{"formula": "elemental silicon-I", "case": "Fe-H pair (Fe_i–H_i), charge +2, Cs symmetry, local vibrational mode: the only one found about its light atoms, an asymmetric Si-H-Si stretch", "xc": "HSE06 at r2SCAN's lattice", "remark": "further local modes may be missing; rough, as the stretch pulls hard on its neighbours", "harmonic wavenumber for a supercell of 64 lattice sites with single-k-point sampling [cm⁻¹]": 2067}
{"formula": "α-cristobalite SiO2(101) with 4.9 NH2 per nm²", "case": "band of the Si-N stretch of NH bonded to Hf and Si (mixed with the motion of the slab's own bonds; one mode per cell) at the reacting site after the step N-H* + HfCl4 → N-HfCl3* + HCl, 1.6 nm² cell", "xc": "DFT-PBEsol", "remark": "such values missed their lab check in r2SCAN+rVV10; one of several forms of this termination; the product may have lower forms", "harmonic frequency ω [cm⁻¹]": 917}
{"formula": "β-trisilicon tetranitride", "case": "H interstitial (H_i), charge +1, C3 symmetry, local vibrational mode: the 2nd highest of 3, a bend or wag of H across its bond to N, 2-fold degenerate", "xc": "HSE06 at r2SCAN's lattice", "harmonic frequency ω [cm⁻¹]": 1380}